DFT-PBEsol predicts that the (001) surface of PtNiZn3 [C2/c] (6.4 Å film) has a work function of 4.87 eV.

DFT (r2SCAN) gives substitutional vanadium on the Sn site in a sheet of Hf$_{2}$SnSe$_{6}$ (1 out of 4) a net spin moment of the cell of 1 μB and a largest spin moment on one atom of 1.172 μB.

DFT-PBEsol gives KScRu$_{2}$O$_{6}$ [No. 44] a density of states within about 0.2 eV of the Fermi level of 0.777 states/eV per atom, a largest spin moment on one atom of 0.000 μB and a spin polarisation near the Fermi level of 25.10 %.

DFT-PBEsol gives a (11$\bar{2}$0)-oriented Hf$_{4}$C$_{2}$AsSe surface [No. 187] (5.1 Å thick layer) a work function of 3.84 eV.

DFT (LDA) predicts that substitutional Mo on the vanadium site in MgVO$_{2}$ [No. 141] (1 out of 8) (remark: doubtful: the moment doesn't fit the electron count, so bands are partly filled on this k-mesh) has a net spin moment of the cell of 1.217 μB and a largest spin moment on one atom of 2.723 μB.

DFT (LDA) predicts that a (010)-oriented Ag$_{2}$ClBr surface [No. 42] (11.8 Å thick layer) (remark: doubtful: it includes the strain energy of another functional's geometry) has a surface energy of 0.17 J/m2.

BEEF-vdW predicts that Ta$_{7}$Ge [No. 69] has a density of states within about 0.4 eV of the Fermi level of 0.959 states/eV per atom.

HSE06+D3(BJ) predicts that Ge$_{3}$As$_{2}$P [No. 12] has a computed band gap of 0.97 eV.

DFT-PBEsol predicts that a neutral Sc vacancy in RbScTe$_{2}$ [No. 194] (calculated in a cell of 32 atoms) has a largest spin moment on one atom of 0.098 μB.

r2SCAN+SOC gives I substituting for Te (next to 3 Pd) in HfPdTe4 [P-3m1] (1 in 16) (remark: doubtful: it includes the strain energy of another functional's geometry) a substitution energy of 0.15 eV.

DFT-PBEsol predicts that TaIrRhZn [No. 119] has a formation energy of -0.58 eV/atom.

hybrid DFT (HSE06) predicts that Mg3NiO4 [Cmmm] has a shear modulus (Hill average) of 127.1 GPa, a Young's modulus (Hill average) of 308.0 GPa, a largest spin moment on one atom of 1.732 μB, a Poisson's ratio (Hill average) of 0.211, a longitudinal speed of sound in a polycrystal of 8.876 km/s and a transverse speed of sound in a polycrystal of 5.370 km/s.

hybrid DFT (HSE06) gives Ni$_{4}$GeSi$_{3}$ [No. 36] a formation energy of -0.47 eV/atom.

DFT (r2SCAN) gives a neutral Ti vacancy in Ti$_{2}$Ir$_{2}$Sn [No. 127] (30-atom simulation cell, with respect to the elemental phases) a formation energy of 3.98 eV.

DFT (LDA) predicts that neutral N at an interstitial site in ZrBi [No. 198] (calculated in a cell of 32 atoms) has a density of states within about 0.4 eV of the Fermi level of 0.505 states/eV per atom.

DFT (r2SCAN) predicts that CdZnTe$_{2}$ [No. 156] has a bulk modulus of 44 GPa.